First-principles data

Sr2PdO3 in Immm, +1% uniaxial strain along [001] / PBEsol / strain energy 0.994 meV atom⁻¹ / uniaxial tensile stress (negative in compression) 2.262 GPa
scandium silver bromide (ScAgBr4) in P2/m, no. 10 / LDA / atomic volume 26.2 A^3/atom
barium hafnium lead oxide (Ba2HfPbO6) in I4/m, no. 87 / SevenNet-l3i5 (machine-learned potential) / lowest zone-center optical phonon frequency (negative if imaginary) 14.46 cm-1
GeC3O8 in C2, no. 5, +3% biaxial strain in the (001) plane / r2SCAN / unit-cell parameter a 6.097 angstrom / lattice parameter b 6.083 angstrom / c-axis lattice parameter 5.952 angstrom / D_calc 3.560 g/cm^3 / mean nearest-neighbour distance 1.401 angstrom / minimum first-shell distance around C 1.364 angstrom
Fe-Au-Ni compound FeAuNi2 in R-3m, no. 166 / PBEsol / D_calc 12.20 g/cm^3 / mean nearest-neighbour distance 2.488 angstrom / unit-cell parameter a 2.654 angstrom / c-axis lattice parameter 24.78 angstrom / average of the 12 shortest interatomic distances from the Au site 2.684 angstrom
SnSSe in C2/m, no. 12, -1.5% uniaxial strain along [010] / PBE+D3(BJ) / unit-cell parameter a 13.56 angstrom / lattice parameter b 3.703 angstrom / c-axis lattice parameter 6.512 angstrom / D_calc 5.315 g/cm^3 / mean nearest-neighbour distance 2.628 angstrom / minimum first-shell distance around Se 2.704 angstrom
hafnium disulfide in P63mc, no. 186 / GW (G0W0@PBE) / calculated lowest direct band-gap energy E_dir 2.879 eV
Ti-Mo-Co-Al compound TiMoCoAl in Pmmm, no. 47, -3% biaxial strain in the (010) plane / PBE / atomic volume 13.6 A^3/atom
ZrC2O6 in C222 / PBE / atomic volume 12.7 A^3/atom
GaAs in P63mc, on the lattice of GaP / HSE06 / calculated band-gap energy 1.82 eV; vs observed: unstrained GaAs (F-43m): band gap 1.42 eV (300 K, bulk)
ZrSn3S8, sheet, -0.75% uniaxial strain in its plane, at right angles to a shortest lattice vector / PBE / resulting in-plane strain in the transverse direction 0.171 %
TiGe3C4 in P3m1, no. 156 / WC / m_e* 0.47 mₑ
cubic perovskite potassium zinc fluoride, -0.8% uniaxial strain along [001] / r2SCAN / strain energy 0.309 meV atom⁻¹ / uniaxial tensile stress (negative in compression) -0.951 GPa
scandium gallium aluminum oxide (ScGa2AlO6) in Cm, no. 8, -0.75% biaxial strain in the (100) plane / PBE (remark: doubtful) / hole effective mass m_h* harmonically averaged over directions 2.356 mₑ
ordered Ta0.5Nb0.5O2 in Pmmm, no. 47 / MACE-MPA-0 (machine-learned potential) / shear modulus (VRH average) 74.58 GPa / E_VRH 201.9 GPa / ν (Hill average) 0.354 / polycrystalline longitudinal sound velocity 6.539 km/s / transverse elastic wave velocity in the polycrystal 3.111 km/s / Debye temperature derived from elastic moduli 453.4 K
cobalt nickel oxide (CoNiO2) in P2/m, no. 10, -2.4% biaxial strain in the (001) plane / rigid-ion Morse (force field) (remark: doubtful: it relaxed to a cell whose proportions differ from the given one's by over 8%) / strain energy 12.46 meV atom⁻¹ / average of the two in-plane principal stresses (tension taken as positive) -9.463 GPa